When Mg3CdS4 (Pmn21) is calculated with r2SCAN+rVV10, the net spin moment is 0.00 Bohr magnetons per atom. We ran r2SCAN+rVV10 on Mn3Sc2Te3O18 (R32, #155) (remark: the magnetic order is undecided) and found that its net spin moment is 0.12 Bohr magnetons per atom.